amorphous Ga-Zn-O with Ga:Zn = 1:5, H atom (neighbours Zn at 1.60 Å (which has 3 O), Zn at 1.70 Å (3 O); nearest O at 2.72 and 2.73 Å) at an O vacancy holding one H (charge 0; as H on metal; the missing O was bonded to 4 Zn; nearest metals Zn at 1.7 Å, Zn at 2.1 Å, Zn at 2.2 Å, Zn at 2.7 Å and Ga at 3.2 Å) by LAK on r²SCAN geometries (remark: not checked against measurements; a learned potential made the glass; it may ionize in a larger cell; this form is never the stable one in HSE06) -> ¹H isotropic hyperfine coupling constant 50.1 MHz, principal hyperfine parameter A_ii of ¹H (smallest in magnitude) 45.4 MHz, ¹H hyperfine interaction along the principal axis of second-strongest coupling 45.5 MHz, principal hyperfine parameter A_ii of ¹H (largest in magnitude) 59.4 MHz
amorphous Ga-Zn-O with Ga:Zn = 5:1, H atom (neighbours Ga at 1.62 Å (which has 3 O), Ga at 1.95 Å (3 O); nearest O at 2.70 and 2.72 Å) at an O vacancy holding one H (charge 0; as H on metal; the missing O was bonded to 3 Ga; nearest metals Ga at 1.7 Å, Ga at 2.2 Å, Ga at 2.3 Å, Zn at 3.2 Å and Ga at 3.5 Å) by r2SCAN meta-GGA (remark: not checked against measurements; a learned potential made the glass; this form is never the stable one in HSE06) -> ¹H isotropic hyperfine coupling constant 40.4 MHz, principal hyperfine parameter A_ii of ¹H (smallest in magnitude) 28.3 MHz, ¹H hyperfine interaction along the principal axis of second-strongest coupling 28.8 MHz, principal hyperfine parameter A_ii of ¹H (largest in magnitude) 64.1 MHz
low-density amorphous InGaZnO4 (5.53 g/cm³), H atom (neighbours Ga at 1.67 Å (which has 4 O), In at 2.00 Å (5 O); nearest O at 2.46 and 2.53 Å) at an O vacancy holding one H (charge 0; as H on metal; the missing O was bonded to 3 In and 1 Ga; nearest metals Ga at 1.9 Å, In at 2.3 Å, In at 2.5 Å, In at 2.8 Å and In at 2.9 Å) by r2SCAN meta-GGA (remark: not checked against measurements; a learned potential made the glass; this form is never the stable one in HSE06) -> ¹H isotropic hyperfine coupling constant 23.3 MHz, principal hyperfine parameter A_ii of ¹H (smallest in magnitude) 21.5 MHz, ¹H hyperfine interaction along the principal axis of second-strongest coupling 22.3 MHz, principal hyperfine parameter A_ii of ¹H (largest in magnitude) 26.1 MHz
amorphous multicomponent oxide with In, Ga and Zn cations in a mole ratio of 1:3:6, H atom (neighbours Ga at 1.58 Å (which has 3 O), Zn at 2.02 Å (3 O), Zn at 2.12 Å (4 O); nearest O at 2.38 and 2.72 Å) at an O vacancy holding one H (charge 0; as H on metal; the missing O was bonded to 1 Ga and 3 Zn; nearest metals Ga at 1.8 Å, Zn at 2.0 Å, Zn at 2.0 Å, Zn at 2.6 Å and In at 3.3 Å) by r2SCAN meta-GGA (remark: not checked against measurements; a learned potential made the glass; this form is never the stable one in HSE06) -> ¹H isotropic hyperfine coupling constant 3.1 MHz, principal hyperfine parameter A_ii of ¹H (smallest in magnitude) 2.0 MHz, ¹H hyperfine interaction along the principal axis of second-strongest coupling 2.2 MHz, principal hyperfine parameter A_ii of ¹H (largest in magnitude) 5.1 MHz